Calculations on the neutral helium interstitial in MgZnS2 in P-4m2, tetragonal (biaxially strained by +1.5% in the (001) plane, supercell of 32 atoms, pure-element chemical potentials) with PBEsol yield a formation energy of 0.63 eV.

With SG4, we obtain for Ti3Ru3Ir2PtSn3 in Imm2 a formation energy of -0.61 eV per atom.

With PET-MAD-S 1.6 (machine-learned potential), we obtain for ZnNbF6 in R-3, rhombohedral an elastic constant C44 of 39.76 GPa, a Poisson's ratio (Hill average) of 0.144, a longitudinal speed of sound in a polycrystal of 3.737 km/s, a transverse speed of sound in a polycrystal of 2.410 km/s and an elastic Debye temperature of 332.6 K.

With HSE06, we obtain for Zn2SiF8(001) surface in C2/m, monoclinic (film 8.5 angstroms in thickness) an electron affinity of 3.02 eV.

With HISS, we obtain for YGe2NbO6(010) surface in Amm2, orthorhombic (film 6.2 angstroms in thickness) an ionization potential of 7.42 eV.

Calculations on a neutral copper-on-nickel antisite defect (site 1 of 3) in CoNi3Cu2Al6 in Amm2, orthorhombic (calculated in a cell of 24 atoms) with PBEsol yield a largest shift of a host atom of 0.033 Å.

With r2SCAN-L, we obtain for In2Ga6As6BiP in Pm, monoclinic (remark: doubtful: it includes the strain energy of another functional's geometry) an energy of mixing from InGa3As3P and InGa3As3Bi in the R3m structure of 13.88 meV/atom.

With PBEsol, we obtain for Ba2ThAg2Se5(010) surface in C2/m, monoclinic (film 4.3 angstroms in thickness) a surface energy of 0.55 J/m².